{"formula": "Ga3In2P5 (100) surface", "sg": "#119", "case": "4.0 Å thick film", "xc": "optB88-vdW", "remark": "doubtful: it includes the strain energy of another functional's geometry", "surface formation energy [J m⁻²]": 0.7}
{"formula": "AlGaSc2N4 (010) surface", "sg": "#12", "case": "7.7 Å thick film", "xc": "HISS", "remark": "doubtful: it includes the strain energy of another functional's geometry", "surface formation energy [J m⁻²]": 2.9}